GeWO₄ [Pnna] was studied in B3LYP, where its net magnetic moment μ equals 0.00 μB/atom.

cobalt copper germanide (Co₂CuGe₃) [P2₁/c] was studied in r2SCAN, where its net magnetic moment μ equals 0.00 μB/atom.

MoCo intermetallic [P2₁/m] was studied in r2SCAN (remark: the magnetic order is undecided), where its net magnetic moment μ equals 0.91 μB/atom.

Within r2SCAN+U, Ni2FeRuO6 [R3] is found to have a net magnetic moment μ of 0.40 μB/atom.

Within r2SCAN+U+rVV10, TiO(SO₃) [I4̄] is found to have a net magnetic moment μ of 0.00 μB/atom.

Within r2SCAN, zirconium rhenium boride (ZrRe₆B₃) [P6₃mc] is found to have a net magnetic moment μ of 0.00 μB/atom.

Within r2SCAN+rVV10, Ta₃Bi₅ intermetallic [P3̄m1] is found to have a net magnetic moment μ of 0.00 μB/atom.

lithium vanadium nitride (LiVN₂) [Pna2₁] was studied in r2SCAN, where its net magnetic moment μ equals 0.00 μB/atom.

Zr2Ir2SbAs [P-4m2] was studied in r2SCAN, where its net magnetic moment μ equals 0.00 μB/atom.

tantalum molybdenum sulfide (Ta₃MoS₈) [Cm] was studied in rev-vdW-DF2, where its net magnetic moment μ equals 0.00 μB/atom.

ScGa3N4 [Pmc21] was studied in r2SCAN, where its net magnetic moment μ equals 0.00 μB/atom.

Within r2SCAN, zirconium titanium carbide (Zr₂TiC₃) [P3̄m1] is found to have a net magnetic moment μ of 0.00 μB/atom.

AgAu(OH)₂ [P1] was studied in r2SCAN+rVV10, where its net magnetic moment μ equals 0.01 μB/atom.

TiNbVSn intermetallic [P4/nmm] was studied in r2SCAN, where its net magnetic moment μ equals 0.00 μB/atom.

silver titanium tin oxide (Ag₂TiSnO₆) [P1̄] was studied in r2SCAN+rVV10, where its net magnetic moment μ equals 0.00 μB/atom.

Within r2SCAN+rVV10, zinc sulfide (Zn₂S₃) [I2₁2₁2₁] is found to have a net magnetic moment μ of 0.00 μB/atom.

TiV₃Co₂AlB₁₂ [Imm2] was studied in r2SCAN, where its net magnetic moment μ equals 0.00 μB/atom.

Zn3InGaN4 [P63cm] was studied in r2SCAN, where its net magnetic moment μ equals 0.00 μB/atom.

TiNi [P31m] was studied in PBEsol (remark: the magnetic order is undecided), where its net magnetic moment μ equals 0.00 μB/atom.

LiV₂Mn₆Ru₁₆Al₆Si [Fm3̄m] was studied in r2SCAN, where its net magnetic moment μ equals 0.00 μB/atom.

Within r2SCAN, silver scandium molybdenum oxide (AgScMoO₅) [P2₁2₁2₁] is found to have a net magnetic moment μ of 0.00 μB/atom.

Within r2SCAN+rVV10, CoGeMoSe6 [Pnma] is found to have a net magnetic moment μ of 0.00 μB/atom.

Li3Y2Fe5Te10 [C2/m] was studied in r2SCAN (remark: the magnetic order is undecided), where its net magnetic moment μ equals 0.00 μB/atom.

Within r2SCAN+rVV10, cobalt niobium telluride (Co₂NbTe₆) [P6₃/mcm] is found to have a net magnetic moment μ of 0.00 μB/atom.

Within LDA, Li3FeN2 [Ibam] is found to have a net magnetic moment μ of 0.00 μB/atom.

Within r2SCAN, CrGe2O6 [Fdd2] (remark: the magnetic order is undecided) is found to have a net magnetic moment μ of 0.22 μB/atom.

Within r2SCAN, lanthanum scandium hafnium oxide (LaScHfO₅) [Pnnm] is found to have a net magnetic moment μ of 0.00 μB/atom.

Within r2SCAN+U, copper vanadium fluoride (CuVF₄) [P1] (remark: the magnetic order is undecided) is found to have a net magnetic moment μ of 0.27 μB/atom.

Within r2SCAN, platinum rhodium oxide (Pt₃RhO₅) [Pnma] is found to have a net magnetic moment μ of 0.00 μB/atom.

tantalum dinitride [P1̄] was studied in r2SCAN, where its net magnetic moment μ equals 0.00 μB/atom.

Within r2SCAN, Li4InO2 [P3m1] is found to have a net magnetic moment μ of 0.00 μB/atom.

Within r2SCAN, Ge₃WN₆ [P1] is found to have a net magnetic moment μ of 0.00 μB/atom.